Simulation summary

[HISS + one-dimensional multiphonon theory with HSE06 coupling] wurtzite gallium mononitride, F on the N site paired with a missing Ga atom, total magnetic moment 1 μB for q = 0 and 0 μB for q = -1 (remark: from an extrapolated curve; other routes probably dominate; such values missed their lab check badly, and real capture can be far faster): direct nonradiative multiphonon hole capture cross section at T = 300 K, initial charge state -1 = 9.5e-19 cm²
[DD-r2SCAN + one-dimensional multiphonon theory with HSE06 coupling] beta-gallia, N on the O site, on O bonded to 3 Ga at 1.91 Å on average, magnetization 0 μB per cell at charge +3 and 1 μB per cell at charge +2, not the lowest-energy form at charge +3 (remark: one charge is never the lowest (negative U); a lower electronic state was found; the host also self-traps holes; the repulsion is overstated; such values missed their lab check badly, and real capture can be far faster): direct nonradiative multiphonon hole capture cross section at T = 300 K, initial charge state +2 = 5.7e-24 cm²
[DD-r2SCAN + one-dimensional multiphonon theory with HSE06 coupling] beta-trisilicon tetranitride, Cr on the Si site, total magnetic moment 1 μB for q = +1 and 2 μB for q = 0 (remark: from an extrapolated curve; such values missed their lab check badly, and real capture can be far faster): direct nonradiative multiphonon hole capture cross section at T = 300 K, initial charge state 0 = 3.7e-17 cm²
[HISS + one-dimensional multiphonon theory with HSE06 coupling] 4H-carborundum (P6_3mc, #186), F on the C site paired with a missing Si atom, hk configuration, C(h) and Si(k) sites, total magnetic moment 1 μ_B for q = 0 and 0 μ_B for q = -1 (remark: such values missed their lab check badly, and real capture can be far faster): direct non-radiative multiphonon capture cross-section for electrons at 300 K, defect initially in charge state 0 = 2.8e-19 cm²
[HSE06 + one-dimensional multiphonon theory] monoclinic ZrO2 (P21/c), Mo on Zr's site, net spin 1 μB at charge +1 and 2 μB at charge 0 (remark: the host also self-traps holes; from an extrapolated curve; such values missed their lab check badly, and real capture can be far faster): direct nonradiative multiphonon hole capture cross section at T = 300 K, initial charge state 0 = 7.5e-22 cm², direct nonradiative multiphonon hole capture cross section at T = 150 K, initial charge state 0 = 2.1e-22 cm², direct nonradiative multiphonon hole capture cross section at T = 450 K, initial charge state 0 = 4.7e-21 cm², hole trapping coefficient at 300 K via direct multiphonon emission, trap charge state 0 prior to capture = 4.8e-15 cm³/s, Ea(σp) near 300 K, q = 0 before capture = 0.09 eV
[r2SCAN + one-dimensional multiphonon theory with HSE06 coupling] α-quartz silicon(IV) oxide (P3_221, #154), interstitial Ir atom, spin state with total moment 2 μB for defect charge +1 and 1 μB for defect charge 0, metastable form of the defect at charge +1 (remark: other routes probably dominate; depends on where the coupling is taken; such values missed their lab check badly, and real capture can be far faster): direct non-radiative multiphonon capture cross-section for electrons at 300 K, defect initially in charge state +1 = 1.6e-18 cm²
[DD-r2SCAN + one-dimensional multiphonon theory with HSE06 coupling] Si2N2O (Cmc21), Al on Si's site, net spin 1 μB at charge 0 and 0 μB at charge -1 (remark: the carrier changes its orbital on the way; from an extrapolated curve; near or past the s-wave limit, so it only shows fast capture; such values missed their lab check badly, and real capture can be far faster): direct nonradiative multiphonon hole capture cross section at T = 300 K, initial charge state -1 = 8.6e-13 cm²
[DD-r2SCAN + one-dimensional multiphonon theory with HSE06 coupling] m-hafnium dioxide, interstitial Li atom, total magnetic moment 0 μB for q = +1 and 1 μB for q = 0 (remark: one charge is never the lowest (negative U); from an extrapolated curve; near or past the s-wave limit, so it only shows fast capture; such values missed their lab check badly, and real capture can be far faster): direct non-radiative multiphonon capture cross-section for electrons at 300 K, defect initially in charge state +1 = 9.1e-13 cm²
[r2SCAN + one-dimensional multiphonon theory with HSE06 coupling] cubic indium sesquioxide, Mo on the In site, on In bonded to 6 O at 2.19 Å on average, magnetization 1 μB per cell at charge +2 and 2 μB per cell at charge +1, not the lowest-energy form at charge +2 (remark: the host also self-traps holes; from an extrapolated curve; the repulsion is overstated; such values missed their lab check badly, and real capture can be far faster): direct nonradiative multiphonon hole capture cross section at T = 300 K, initial charge state +1 = 4.4e-24 cm²
[r2SCAN + one-dimensional multiphonon theory with HSE06 coupling] indium gallium zinc oxide (P2/m, #10), gallium–oxygen divacancy, cation-ordered cell, O site with 2 Ga + 2 Zn neighbours and average bond length 1.99 Å, M = 1 μB at charge 0, M = 0 μB at charge -1 (remark: from an extrapolated curve; near or past the s-wave limit, so it only shows fast capture; depends on where the coupling is taken; such values missed their lab check badly, and real capture can be far faster): direct nonradiative multiphonon hole capture cross section at T = 300 K, initial charge state -1 = 4e-14 cm²
[DD-r2SCAN + one-dimensional multiphonon theory with HSE06 coupling] hexagonal La2O3 (P-3m1), Mn on La's site, net spin 1 μB at charge +3 and 2 μB at charge +2 (remark: the spin is unsure; may be a broken-symmetry spin state; the host also self-traps holes; such values missed their lab check badly, and real capture can be far faster): direct nonradiative multiphonon hole capture cross section at T = 300 K, initial charge state +2 = 2.8e-18 cm²
[DD-r2SCAN + one-dimensional multiphonon theory with HSE06 coupling] c-elemental silicon, interstitial Ge atom, spin state with total moment 1 μB for defect charge +1 and 0 μB for defect charge 0, metastable form of the defect at charge +1 (remark: one charge is never the lowest (negative U); one vibration describes it poorly; from an extrapolated curve; other routes probably dominate; such values missed their lab check badly, and real capture can be far faster): direct non-radiative multiphonon capture cross-section for electrons at 300 K, defect initially in charge state +1 = 3.4e-19 cm²
[HSE06 + one-dimensional multiphonon theory] zinc-blende SiGe, Hg on the Si site, ordered alloy, total magnetic moment 3 μB for q = +1 and 2 μB for q = 0 (remark: the spin is unsure; such values missed their lab check badly, and real capture can be far faster): direct nonradiative multiphonon hole capture cross section at T = 300 K, initial charge state 0 = 1.6e-14 cm², direct nonradiative multiphonon hole capture cross section at T = 150 K, initial charge state 0 = 3.1e-14 cm², direct nonradiative multiphonon hole capture cross section at T = 450 K, initial charge state 0 = 1.1e-14 cm², hole trapping coefficient at 300 K via direct multiphonon emission, trap charge state 0 prior to capture = 2.7e-07 cm³/s, Ea(σp) near 300 K, q = 0 before capture = -0.03 eV
[HISS + one-dimensional multiphonon theory with HSE06 coupling] α-Al2O3 (R-3c), interstitial Ru, net spin 2 μB at charge 0 and 1 μB at charge -1 (remark: the spin is unsure; a lower electronic state was found; one charge is never the lowest (negative U); one vibration describes it poorly; such values missed their lab check badly, and real capture can be far faster): direct non-radiative multiphonon capture cross-section for electrons at 300 K, defect initially in charge state 0 = 4e-22 cm²